Simulation summary

According to HSE06, BiNaO6RuSb [R3] ((0001) plane strained biaxially by +2.4%) has a largest spin moment on one atom of 0.861 μB.
At the MACE-MPA-0 (machine-learned potential) level, Br2CaH4O2 [C2/m] shows a shear modulus (Hill average) of 4.81 GPa, a Young's modulus (Hill average) of 13.35 GPa, a Poisson's ratio (Hill average) of 0.389, a longitudinal speed of sound in a polycrystal of 3.412 km/s, a transverse speed of sound in a polycrystal of 1.456 km/s and an elastic Debye temperature of 183.0 K.
According to PET-OMat-S (machine-learned potential), CoPtNi2Si5 [P3m1] has a shear modulus (Hill average) of 30.76 GPa, a Young's modulus (Hill average) of 86.44 GPa, an elastic constant C11 of 194.1 GPa, an elastic constant C12 of 137.2 GPa, an elastic constant C13 of 129.4 GPa and an elastic constant C33 of 184.4 GPa.
According to PBEsol, AuIn5Sc [P4/mmm] (uniaxially strained by -3% along [001], zero transverse strain) has a density of states within about 0.2 eV of the Fermi level of 0.436 states/eV per atom, an energy relative to the unstrained cell of 7.140 meV/atom and a uniaxial stress, positive in tension of -3.482 GPa.
At the PBEsol level, CsK2AsO4 [I-42m] shows a formation energy of -1.75 eV/atom.
At the HSE06 level, In3O2Y6 [I4/mmm] shows a volume of 24.6 Å³/atom.
At the N12 level, Y4BSeS2 [Imma] (Imma order with 62% unlike pairs) shows a density of states within about 0.4 eV of the Fermi level of 0.326 states/eV per atom.
At the HSE06 level, Pb3ZrHf2O9 [Cm] shows a theoretical band gap of 4.12 eV.
At the LDA level, Rb3NbSe3Te [Cmc21] (Cm order with 40% unlike pairs) (remark: doubtful: it includes the strain energy of another functional's geometry) shows a formation energy of -1.06 eV/atom.
According to HSE06, Cd3GeS3Te [Amm2] ((001) plane strained biaxially by -3%) has a longest distance from Te to its first shell of neighbours of 2.859 Å and a strain normal to the (001) plane of 5.286 %.
At the HSE06 level, Ag2CoCu2 [I4/mmm] shows a magnetic moment of 0.35 μB/atom.
According to HSE06, As5O14Sb3 [P-1] has a theoretical smallest direct gap of 3.578 eV.
According to PBEsol, LiYbMn2P2 [P-3m1] (remark: not the ground state; doubtful) has a formation energy of -0.75 eV/atom.
At the HSE06 level, K2SrCdSb2 [P-4m2] shows a theoretical smallest direct gap of 1.173 eV.
According to PBEsol, In4AgAl3 [P4/mmm] has a lowest optical phonon at the zone centre (negative if imaginary) of 26.38 cm⁻¹.
At the PBEsol level, Co4NbPt [F-43m] ((001) plane strained biaxially by +1.5%) shows a volume of 12.2 Å³/atom.
At the PBEsol level, Rh5Co [P2/m] (spins parallel) shows a largest spin moment on one atom of 1.574 μB, a density of states within about 0.4 eV of the Fermi level of 1.421 states/eV per atom and a spin polarisation near the Fermi level of 0.64 %.
At the Stillinger-Weber (force field) level, 15R-SZn (ε_[0001] = +1.5%, uniaxial) shows an energy relative to the unstrained cell of 0.879 meV/atom and a uniaxial stress, positive in tension of 0.941 GPa.
At the rev-vdW-DF2 level, Hf2S5Se3Zr2 [Pm] (+1.5% [100]/[010] shear strain) shows a theoretical band gap of 0.34 eV.
According to PBEsol, GaInNa2Se4 [Amm2] (remark: doubtful) has a hole mass (harmonic mean over directions) of 1.244 m_e.
At the HSE06 level, Gd4PSnTe2 [P2/m] (remark: doubtful: it includes the strain energy of another functional's geometry) shows a formation energy of -1.44 eV/atom.
At the r2SCAN level, Cr2O7P2 [P21/c] shows a largest spin moment on one atom of 3.740 μB.
According to r2SCAN, BiCeTe [P4/nmm] (remark: doubtful: the cells may be in different spin or electronic states, so their differences needn't come from the stated change) has a density of states within about 0.2 eV of the Fermi level of 2.145 states/eV per atom, a spin polarisation near the Fermi level of 89.27 % and a largest spin moment on one atom of 0.849 μB.
At the GW (G₀W₀@PBEsol) level, C5H12N2S [P21/c] shows a theoretical smallest direct gap of 6.498 eV.